Computed values

Compound; Symmetry; System; Functional; ΔE_f [eV]
ScZrSnC; P-6m2; neutral Sn(i), 32 atoms per supercell, pure elements as reference; PET-OMAD-S (machine-learned potential); 3.80